compound; space group; case; method; computed band gap [eV]; observed
CuSn3; P4/mmm; -; LDA; 0.00; -
zinc-blende ZnS; -; +3% biaxial strain in the (001) plane; PBEsol; 1.85; unstrained ZnS (zinc blende, F-43m): band gap = 3.7 eV